Computed values

With r²SCAN+D3(BJ), we obtain for the (11-20) facet of yttrium lutetium oxide (YLuO3) (space group R3c) (thickness t = 5.7 Å) an ionization potential (IP) of 5.73 eV.

With r2SCAN, we obtain for a (010)-oriented film of HCdOF (thickness t ≈ 11 Å (ordered-cell indices), Br substitution at the outermost F sites) an ionization potential (IP) of 6.74 eV.

With r2SCAN, we obtain for the (110) facet of beryllium tin antimonide (BeSnSb2) (space group I-42d) (thickness t = 10.7 Å) an ionization potential (IP) of 4.74 eV.

With r2SCAN, we obtain for MgCd3S3Se(11-20) surface (space group P3m1) (thickness t = 8.3 Å) an ionization potential (IP) of 6.32 eV.

With LDA, we obtain for a P_Se center (site 2 of 5) in a sheet of tungsten molybdenum selenide (W2Mo3Se10) (1/20 substitution) an ionization potential (IP) of 5.55 eV.

Calculations on Sn2Ge3C(11-20) surface (space group P3m1) (thickness t = 3.9 Å) with optB88-vdW yield an ionization potential (IP) of 4.52 eV.

Calculations on a neutral Sn_Se center (8-fold site) in a sheet of W2SnS4Se2 (27-atom supercell) with PBEsol (remark: doubtful) yield an ionization potential (IP) of 5.18 eV.

Calculations on YZnAsO(11-20) surface (space group R-3m) (thickness t = 3.9 Å) with r2SCAN yield an ionization potential (IP) of 4.84 eV.

Calculations on a (101)-oriented film of Sr3Co2O4Cl2 (thickness ≈ 8 Å, Fe substituted for the outermost Co) with HSE06 yield an ionization potential (IP) of 4.14 eV.

Calculations on a 2D sheet of CuGeO3 (space group C2/m) (1 layer thick) with EV93 (remark: not the ground state) yield an ionization potential (IP) of 5.86 eV.

Calculations on the (11-20) facet of magnesium cadmium zinc telluride (MgCdZn2Te4) (space group P3m1) (thickness t = 4.4 Å) with HISS yield an ionization potential (IP) of 6.51 eV.

With SCAN+rVV10, we obtain for the (010) facet of lead tin telluride (PbSn5Te6) (space group C2/m) (thickness t = 13.4 Å) an ionization potential (IP) of 4.64 eV.

With LDA, we obtain for a (010)-oriented film of Ge9C (thickness ≈ 8 Å, Si substituted for the outermost Ge) an ionization potential (IP) of 4.79 eV.

With LAK, we obtain for a 2D sheet of SiSSe (space group P21/c) (3L) an ionization potential (IP) of 6.52 eV.

With mTASK, we obtain for a 2D sheet of TaOI2 (space group C2/m) (2L) an ionization potential (IP) of 5.15 eV.

Calculations on the (100) facet of cadmium mercury telluride (Cd2HgTe3) (space group Cmc21) (thickness t = 13.8 Å) with r2SCAN yield an ionization potential (IP) of 5.38 eV.

With HSE06, we obtain for the (010) surface of YS2 (space group C2/m) (4.3 Å film) an ionization potential (IP) of 6.02 eV.

Calculations on the (110) surface of β-Co2As2O7 (space group C2/m) (5.0 Å film) with HSE06 yield an ionization potential (IP) of 7.88 eV.

With r2SCAN, we obtain for Cd5S2SeTe2(010) surface (space group Cm) (thickness t = 6.5 Å) an ionization potential (IP) of 5.76 eV.

With r2SCAN, we obtain for the (100) surface of Y2VAsO8 (space group I-4m2) (7.1 Å film) an ionization potential (IP) of 7.69 eV.

Calculations on a neutral V_S center in a sheet of HfSn2S2Se4 (27-atom supercell) with HSE06 (remark: doubtful) yield an ionization potential (IP) of 6.18 eV.

Calculations on the (001) surface of Pb5Se4Te (space group I4/mmm) (15.4 Å film) with r2SCAN yield an ionization potential (IP) of 4.45 eV.

Calculations on CdZn3S2Te2(11-20) surface (space group P3m1) (thickness t = 8.3 Å) with r2SCAN yield an ionization potential (IP) of 5.74 eV.

With r2SCAN, we obtain for Mg2Cd3Se2Te3(010) surface (space group Imm2) (thickness t = 6.7 Å) an ionization potential (IP) of 5.71 eV.

Calculations on a 2D sheet of Zr2SSe3 (space group Pmn21) (1 layer thick) with LDA yield an ionization potential (IP) of 5.91 eV.

Calculations on SnGeO4(100) surface (space group I41md) (thickness t = 9.8 Å) with TM yield an ionization potential (IP) of 7.15 eV.

With r2SCAN, we obtain for MgB2C2(001) surface (space group Pnnm) (thickness t = 9.7 Å) an ionization potential (IP) of 5.23 eV.

Calculations on an O_Br center in a sheet of RhTeBr (1/12 substitution) with r²SCAN+D3(BJ) yield an ionization potential (IP) of 5.62 eV.

Calculations on Te(0001) surface (space group P3121) (thickness t = 6.0 Å) with PBEsol yield an ionization potential (IP) of 5.40 eV. When Te (P3121) is measured, the ionisation energy is 4.9 eV (photoemission threshold).

Calculations on the (11-20) facet of cadmium zinc sulfide (CdZn2S3) (space group R3m) (thickness t = 7.8 Å) with HSE06 yield an ionization potential (IP) of 6.78 eV.

With r2SCAN, we obtain for the (100) facet of cesium lithium iodide (CsLiI2) (space group P4/nmm) (thickness t = 11.0 Å) an ionization potential (IP) of 6.05 eV.

Calculations on the (11-20) facet of rubidium dysprosium oxide (RbDyO2) (space group R-3m) (thickness t = 3.5 Å) with r2SCAN yield an ionization potential (IP) of 2.47 eV.